DFT results

Crystal	Symmetry	Case	Theory	Remark	Result	observed
NaSrHfNbO6	#129	-	hybrid DFT (HSE06)	-	density 6.083 g/cm3; mean NN distance 2.139 Å; a-axis lattice constant 5.697 Å; unit cell dimension c 8.039 Å	-
Hg4SnS5	R-3m	-	DFT (r2SCAN)	-	density 8.283 g/cm3; mean NN distance 2.728 Å; a-axis lattice constant 3.950 Å; unit cell dimension c 48.13 Å; average of the 6 shortest interatomic distances from the Hg site 2.799 Å	-
FeCu4Ni4	I4/mmm	-	DFT (PBEsol)	-	density 9.229 g/cm3; mean NN distance 2.460 Å; a-axis lattice constant 7.398 Å; unit cell dimension c 3.582 Å; average of the 12 shortest interatomic distances from the Cu site 2.489 Å	-
Fe7Mn3	#156	-	DFT (r2SCAN)	doubtful: the cells may be in different spin or electronic states, so their differences needn't come from the stated change	density 9.202 g/cm3; mean NN distance 2.388 Å; a-axis lattice constant 2.444 Å; unit cell dimension c 19.39 Å; average of the 12 shortest interatomic distances from the Mn site 2.430 Å	-
osmium(VI) fluoride	#148	-	r2SCAN+D3(BJ)	-	density 5.317 g/cm3; mean NN distance 1.840 Å; a-axis lattice constant 4.929 Å; unit cell dimension c 13.55 Å; average of the 6 shortest interatomic distances from the Os site 1.840 Å	OsF6 (Im-3m): density = 4.1 g/cm³
ZrNbGaC	P-3m1	P3m1 order with 0% unlike pairs	DFT (r2SCAN)	-	density 7.038 g/cm3; mean NN distance 2.395 Å	-
LiO2Br	#63	-	rev-vdW-DF2	-	density 3.344 g/cm3; mean NN distance 1.827 Å; a-axis lattice constant 5.438 Å; b lattice parameter 7.066 Å; unit cell dimension c 6.145 Å; average of the 2 shortest interatomic distances from the Br site 1.763 Å	-
YGe3	#63	-	DFT (r2SCAN)	-	density 6.160 g/cm3; mean NN distance 2.606 Å; a-axis lattice constant 4.022 Å; b lattice parameter 21.11 Å; unit cell dimension c 3.897 Å; average of the 10 shortest interatomic distances from the Y site 3.043 Å	-
PbZnSSe	#8	-	DFT (PBEsol)	-	density 6.553 g/cm3; mean NN distance 2.501 Å; a-axis lattice constant 15.00 Å; b lattice parameter 3.916 Å; unit cell dimension c 6.797 Å; cell angle beta (conventional cell) 103.2 °	-
Pt5Cu	#123	-	DFT (r2SCAN)	-	density 19.53 g/cm3; mean NN distance 2.706 Å; a-axis lattice constant 2.770 Å; unit cell dimension c 11.51 Å; average of the 12 shortest interatomic distances from the Pt site 2.765 Å	-
BaSrAl2F10	#44	-	DFT (r2SCAN)	-	density 3.735 g/cm3; mean NN distance 1.904 Å; a-axis lattice constant 5.194 Å; b lattice parameter 11.00 Å; unit cell dimension c 7.298 Å; average of the 4 shortest interatomic distances from the Al site 1.674 Å	-
InYAl	P-62m	-	DFT (r2SCAN)	-	density 5.463 g/cm3; mean NN distance 2.880 Å; a-axis lattice constant 7.502 Å; unit cell dimension c 4.316 Å; average of the 9 shortest interatomic distances from the Al site 3.005 Å	-
In2AlAs3	Cmcm	-	DFT (PBEsol)	-	density 6.278 g/cm3; mean NN distance 2.677 Å; a-axis lattice constant 5.515 Å; b lattice parameter 16.68 Å; unit cell dimension c 5.537 Å; average distance from the As site to its first coordination shell 2.870 Å	-
TaAl2C2	#194	-	DFT (PBEsol)	-	density 7.035 g/cm3; mean NN distance 2.084 Å; a-axis lattice constant 3.109 Å; unit cell dimension c 14.60 Å; average of the 3 shortest interatomic distances from the Al site 2.040 Å	-
Ta3WSe8	#166	-	r2SCAN+rVV10	-	density 8.466 g/cm3; mean NN distance 2.575 Å; a-axis lattice constant 6.898 Å; unit cell dimension c 19.40 Å; average of the 6 shortest interatomic distances from the Ta site 2.589 Å	W0.25Ta0.75Se2 (alloy, CdCl2 type, R-3m): density = 8.79 g/cm³ (powder, X-ray density)
ZrTiMo2Si2	Pmn21	-	DFT (r2SCAN)	-	density 6.690 g/cm3; mean NN distance 2.561 Å; a-axis lattice constant 3.437 Å; b lattice parameter 6.873 Å; unit cell dimension c 8.136 Å; average of the 9 shortest interatomic distances from the Ti site 2.829 Å	-